DFT (r2SCAN) predicts that palmierite (potassium lead sulfate) has a constant-volume specific heat capacity at 298 K of 0.477 kJ/(kg K).

DFT (r2SCAN) predicts that As₂MgO₈Sn in C2/m has a constant-volume specific heat capacity at 298 K of 0.505 kJ/(kg K).

r2SCAN+rVV10 gives Ca₂MgSb₂ in Cmc2₁ a constant-volume specific heat capacity at 298 K of 0.341 kJ/(kg K).

DFT (r2SCAN) gives RhTeY in F-43m a constant-volume specific heat capacity at 298 K of 0.225 kJ/(kg K).